Compound; Symmetry; System; Theory; Remark; Result
reaction Ir(EtCp)(cod)* → Ir(cyclo[C(CHCH3)CHCHCHCH])(cod)* + H* on Ir(211) precovered with 7.7 O per nm²; -; 1.82 nm² cell, cod: 1,5-cyclooctadiene; r2SCAN+rVV10//rev-vdW-DF2; "the same calculation in rev-vdW-DF2 missed its lab check on clean surfaces' barriers; any barrier to entering the layer is left out"; transition-state energy referenced to the vapour-phase reactant -1.39 eV
tetragonal zirconium silicate; I41/amd, No. 141; vacancy–H defect pair (V_{O}–H_{i}), charge -2, spin 1/2, about C1 symmetry, nucleus: H with 2 Zr at 1.87 to 2.02 Å, 1 Si at 2.01 Å and 1 O at 2.12 Å, part of the defect, 1.87 Å from the atom with the most spin; r2SCAN on HSE06 geometries; -; "isotropic ¹H HFCC a_iso -11.2 MHz; T(¹H) (A∥ = A_iso + 2T) -6.03 MHz; Voronoi atomic spin population ρ 0.111 electrons"
silicon; -; S–S defect pair (S_{Si}–S_{Si}), charge +1, spin 1/2, about D3d symmetry, nucleus: Si with 4 Si at 2.35 to 2.36 Å, 4.47 Å from the atom with the most spin, mean of 6 alike; PBEsol on HSE06 geometries; "probably depends on the cell's size; sensitive to the k-mesh; rough, as it's sensitive to the k-mesh; the isotropic part lacks core polarization"; "A_iso(²⁹Si) -9.85 MHz; axial component b of the ²⁹Si hyperfine tensor (A∥ = a + 2b) 0.03 MHz"
cassiterite (tin dioxide); -; Cr substituting for Sn, charge +2, spin 1, about C2v symmetry, nucleus: O with 2 Sn at 2.21 Å and 1 Cr at 2.26 Å, 2.26 Å from the atom with the most spin; hybrid DFT (HSE06); -; net p-electron spin within the atom's projector augmented-wave sphere 0.731 electrons
cubic aluminum phosphide; -; C substituting for P, in the q = -1 charge state; r2SCAN + T-matrix; "not checked against measurements; the defect's scattering is probably a little low; a charged defect's resonance can depend on the cell's size"; ν_res, lowest resonant scattering frequency of phonons, sharp or broad, from phase shifts 6.6 THz
amorphous SiO2 layer between (001)-oriented TiN electrodes with an additional 1.7 oxygen atoms per square nanometre; -; "Si atom (bonded to 2 O at 1.66 to 1.75 Å, 1 N at 1.90 Å and 1 Ti at 2.57 Å; 3.4 Å from the defect's centre; 2.0 Å into the amorphous SiO2 from the electrode's outer plane) at F on O's site (2.0 Å into the amorphous SiO2 from the electrode's outer plane) in a stack"; PBEsol ΔSCF on r2SCAN geometries; "atoms' shifts narrowly missed their lab check; one small model of the interface; the shift's zero is unsure by a few tenths of an eV; the frozen core made Si's shifts 12% too large in test molecules"; "Si 2p CLS vs. the mean BE 3–5.5 Å from the metal in defect-free a-SiO2 -1.97 eV; Si 2p core-level shift in the initial-state approximation, referenced to the average over sites 3–5.5 Å from the metal in defect-free a-SiO2 -0.56 eV; final-state relaxation contribution to the Si 2p BE shift relative to the average for atoms 3 to 5.5 Å from the metal in pristine amorphous SiO2 -1.41 eV"
amorphous gallium-zinc oxide (5:1 Ga:Zn); -; "Ga atom (bonded to 4 O; 2.84 Å from the defect) at an O vacancy holding one H (charge +1; as H on metal; the missing O was bonded to 2 Ga and 1 Zn; nearest metals Ga at 1.7 Å, Zn at 2.0 Å, Ga at 2.5 Å, Ga at 2.8 Å and Ga at 3.2 Å)"; HSE06 on r2SCAN geometries; "such values missed their lab check; a learned potential made the glass"; ⁷¹Ga quadrupole coupling constant (C_Q) 25.4 MHz
gaseous HfCl3(hmds); -; name: (bis(trimethylsilyl)amido)trichlorohafnium; ωB97M-V//ωB97X-D3(BJ); -; "Hf 5d character of the excess-electron orbital in the relaxed anion 63 %; Hf 6s character of the excess-electron orbital in the relaxed anion 16 %; Cl 3p character of the excess-electron orbital in the relaxed anion 8 %; share of the attached electron's orbital in the relaxed anion not accounted for by the isolated atoms' occupied shells 8 %; root-mean-square orbital radius r_rms of the excess electron (relaxed anion) 1.8 Å"
gas-phase conversion of GeH(NH2)3 to Ge(NH2)4 via protonolysis by NH3 with release of H2; -; -; PBE0-D3(BJ)//ωB97X-D3(BJ); the same calculation in ωB97M-V missed its lab check on activation energies; Δ‡H at 298 K (singlet PES, referenced to separated reactants) 143.0 kJ mol⁻¹
threefold-coordinated C adatom atop a second-layer C, bonded to three Si and carrying a dangling bond, near the SiO2/4H-SiC interface on the polar faces; -; 0.5 Å into the amorphous SiO2 from interface 1, the Si face, (0001), of 4H-SiC against SiO2, total charge 0, reaction: among the atoms of C• + H2O, a step that breaks Si-C and O-H and forms C-H; HISS; "one path at one site in one model; the start is hardly a minimum; not checked against measurements"; E_IS − E(DB⁰) − E(H2O, gas) 0.10 eV
H-terminated Ge(110) (one H per surface Ge atom); -; etch step Br2(g) → Br (on a further Ge and a further Ge) + Br (on a further H), with the surface's Ge-Ge and Ge-H parted, which frees HBr (the first reaction of Br2 near the Ge-Ge back bond of (*Ge)(*GeH)2GeH), A_cell = 1.36 nm²; transition-state theory on r2SCAN+rVV10; "this method missed its lab check on barriers; another bond may react more easily"; "log10 of the elementary-step rate per free surface site in s⁻¹ from the gas at p = 1 Torr and T = 25 °C -4.7; log10 of the elementary-step rate per free surface site in s⁻¹ from the gas at p = 1 Torr and T = 250 °C -2.0; log10 of the elementary-step rate per free surface site in s⁻¹ from the gas at p = 1 Torr and T = 600 °C -0.4; log10 of the forward rate constant (s⁻¹) at 25 °C, starting from the adsorbed reactant 0.2; log10 of the forward rate constant (s⁻¹) at 250 °C, starting from the adsorbed reactant 5.3; log10 of the forward rate constant (s⁻¹) at 600 °C, starting from the adsorbed reactant 7.9"
the gas-phase oxidative addition Rh(hfac)(CO)2 + CH3CH2I → Rh(C2H5)(hfac)I(CO)2; -; hfac: hexafluoroacetylacetonate; ωB97M-V//ωB97X-D3(BJ); "this method missed its lab check on activation energies; backside and radical paths weren't searched"; Δ‡H at 298 K (singlet PES, referenced to separated reactants) 136.8 kJ mol⁻¹
reaction Ru(EtCp)(dmpd)* → Ru(dmpd)* + (EtCp)* on Ru(10-15) precovered with 5.9 CO per nm²; -; 1.69 nm² cell, dmpd: 2,4-dimethylpentadienyl; r2SCAN+rVV10//rev-vdW-DF2; "the same calculation in rev-vdW-DF2 missed its lab check on clean surfaces' barriers; no saddle was found on the path; the clean surface's value is doubtful; it binds differently on the clean surface"; coverage-induced shift of the proposed path's energy maximum (vs. clean surface, gas-phase reference) 0.54 eV
initial complex of MoH2(O)Cl2 with BH3 on the gas-phase ligand-exchange pathway to MoH3(O)Cl + BH2Cl; -; S = 0; ωB97M-V//ωB97X-D3(BJ); not checked against measurements; enthalpy relative to the separated reactants at 298 K -54.2 kJ mol⁻¹
freestanding 1T-HfS2 monolayer with one Co adatom; -; -; r2SCAN+rVV10; "depends on the cell's size; not checked against measurements"; E_f (q = 0) vs. hcp Co 1.33 eV
Al(CH3CH(CH2)CH3)3 adsorbed on Al/Sc-terminated Al3Sc(111) precovered with 2.0 acac per nm²; -; 2.03 nm² cell, acac: acetylacetonate; optB88-vdW//rev-vdW-DF2; "the same calculation in rev-vdW-DF2 missed its lab check on clean surfaces; it binds differently on the clean surface"; shift in adsorption energy vs. the clean surface (positive if weaker) 0.39 eV